Simulation summary

Fe3 Sb12 Zn1 (R-3) by HSE06 hybrid DFT → calculated band gap Eg 0.0 eV
C9H14N2O6 (P21) by r2SCAN+rVV10 shifted to the HSE06 gap → nb(589 nm) 1.52, n(589 nm) at 8° from the a axis 1.69, RI at 589 nm (close to the ab-plane normal) 1.72
Nb3Ga2N (P4132) by r2SCAN meta-GGA → average volume of niobium atoms by Bader partitioning 14.5 Å^3, average volume of gallium atoms by Bader partitioning 16.1 Å^3, average volume of nitrogen atoms by Bader partitioning 10.1 Å^3
Ga2 Mn1 S3 Te1 (P1) by r2SCAN meta-GGA → formation energy from the elements -0.8 eV/atom
Ba8 Pd1 Sn2 (C2/m) by r2SCAN meta-GGA → per-atom electron population of the occupied Sn(5p) states 4.3, EF-referenced center of mass of the occupied Sn 5p partial DOS -1.46 eV
C9H16N3O2P (P21) by r2SCAN+rVV10 → stiffness matrix element C44 8.0 GPa, stiffness matrix element C55 5.6 GPa, stiffness matrix element C66 9.6 GPa, stiffness matrix element C15 -1.7 GPa, stiffness matrix element C25 0.2 GPa, stiffness matrix element C35 2.8 GPa
Ag1 Al1 Sc1 Sn1 (Pmmm) by r2SCAN meta-GGA (remark: metallic, and in good metals electrons carry most of the heat) → electronic thermal conductivity LσT at 300 K (Wiedemann–Franz) 65 W/(m·K), B/G 1.82, longitudinal wave velocity 4.83 km s⁻¹, vt 2.72 km s⁻¹, mean acoustic wave velocity 3.03 km s⁻¹, T_Debye 336 K, minimum lattice thermal conductivity 0.79 W/(m·K)
Cs1 H5 O8 P2 (P21/c) by r2SCAN meta-GGA → stiffness matrix element C11 19.4 GPa, stiffness matrix element C12 9.8 GPa, stiffness matrix element C13 9.9 GPa, stiffness matrix element C22 39.6 GPa, stiffness matrix element C23 7.7 GPa, stiffness matrix element C33 65.7 GPa
Br6 Sc1 Sr1 Tl1 (P-31c) by r2SCAN+rVV10 → dNN(Sc–Br) 2.66 Å, dNN(Sr–Br) 3.03 Å, dNN(Tl–Br) 3.26 Å
La1 Mg3 Pd2 (C2/m) by r2SCAN meta-GGA → EFG Vzz (La) 5.39 ×10²¹ V/m², EFG asymmetry (La) 0.60, magnitude of the La quadrupole coupling constant 26.9 MHz, highest ν_NQR(La) 5.54 MHz
CaYCuS3 (Pnma) by r2SCAN meta-GGA → V/N 20 Å3/atom
Au4 Ca3 In7 (C2/m) by r2SCAN meta-GGA → stiffness matrix element C11 102 GPa, stiffness matrix element C12 46.0 GPa, stiffness matrix element C13 47.6 GPa, stiffness matrix element C22 104 GPa, stiffness matrix element C23 55.6 GPa, stiffness matrix element C33 93.8 GPa